HISS gives the SrZnGa2Sn(100) surface in Imm2 (4.5 Å thin film) (remark: doubtful) a density of states within about 0.2 eV of the Fermi level of 0.402 states/eV per atom. r2SCAN+D3(BJ) predicts that the (100) surface of CaY2O2 in I4/mmm (7.8 Å film) (remark: doubtful) has a density of states within about 0.2 eV of the Fermi level of 0.627 states/eV per atom. HISS gives the Pd4Sn(100) surface in Fdd2 (9.6 Å thin film) (remark: doubtful: the cells may differ in a second way, such as a distortion that only some of them made, so their differences needn't come from the stated change) a density of states within about 0.2 eV of the Fermi level of 0.323 states/eV per atom. HSEsol gives Cu2RhSe4 in P2/m a density of states within about 0.2 eV of the Fermi level of 0.372 states/eV per atom. DFT (PBEsol) gives UBiTe in P4/nmm a density of states within about 0.2 eV of the Fermi level of 2.521 states/eV per atom, a spin polarisation near the Fermi level of 89.48 % and a largest spin moment on one atom of 2.430 μB. DFT (PBEsol) predicts that MoRuNi in P21/m has a density of states within about 0.2 eV of the Fermi level of 0.774 states/eV per atom, a shear modulus (Hill average) of 116.2 GPa, a Young's modulus (Hill average) of 307.0 GPa, a Poisson's ratio (Hill average) of 0.321, a longitudinal speed of sound in a polycrystal of 6.366 km/s and a transverse speed of sound in a polycrystal of 3.267 km/s. v2-sregTM predicts that the CaRuIrSi2(100) surface in I-4m2 (8.2 Å thin film) has a density of states within about 0.2 eV of the Fermi level of 0.548 states/eV per atom. r2SCAN+D3(BJ)-ATM gives SrPd2ZnAl in I-4m2 a density of states within about 0.2 eV of the Fermi level of 0.407 states/eV per atom.